Hf₂SSe₃ [P3m1] was studied in MACE-MPA-0+D3(BJ) (machine-learned potential), where its compression modulus equals 34 GPa.

Within GW (G0W0@PBE), LaCuOSe [P4/nmm] (-2.4% biaxial strain in the (001) plane, other dimensions held) is found to have a calculated direct band gap of 2.663 eV. Experiment gives unstrained LaCuOSe (ZrCuSiAs type, P4/nmm) a band gap of 2.8 eV.

Al5InN6 [P31m] (+3% biaxial strain in the (0001) plane, other dimensions held) was studied in DFT-PBE (remark: without LO-TO splitting), where its maximum zone-center phonon frequency (no LO-TO splitting) equals 682 1/cm.

Within DFT-r2SCAN, BaCaZr₂O₆ [Imm2] (+4.5% shear strain between [001] and [010]) is found to have a calculated direct band gap of 4.204 eV.

BaSnTi₂O₆ [P4/mmm] was studied in DFT-PBE (remark: doubtful), where its hole effective mass mh* harmonically averaged over directions equals 0.858 m_e.

titanium (Ti) [P6/mmm] (+0.8% biaxial strain in the (11-20) plane) was studied in DFT (LDA), where its electronic density of states near the Fermi level (within about 0.2 eV) equals 0.980 states/eV per atom, its E_strain equals 1.479 meV/atom and its mean in-plane stress σ∥ (positive = tensile) equals 1.860 GPa.

Within PET-OMat-S (machine-learned potential), Fe₉CoPt₂ [P2/m] (+3.6% shear strain between [001] and [010]) is found to have an E_strain of 4.535 meV/atom and a shear stress of 3.204 GPa.

Mn₆SnO₈ [Immm] was studied in PBE+U, where its maximum local spin moment equals 4.530 Bohr magnetons.

Within PET-OMat-S (machine-learned potential), Re₃FeSi₄ [R3] is found to have a compression modulus of 226 GPa.

Within mBJ, Hf₃SiO₈ [P2/m] (at 12 GPa) is found to have a calculated direct band gap of 4.899 eV.

TaTiRu₂Rh₂Co₂ [Pmmm] (+1.2% biaxial strain in the (001) plane) was studied in PET-OMAD-S (machine-learned potential), where its volume per atom equals 13.3 Å³ per atom.

Ti₂SnSiO₈ [Pmmm] was studied in DFT-PBEsol, where its compression modulus equals 227 GPa.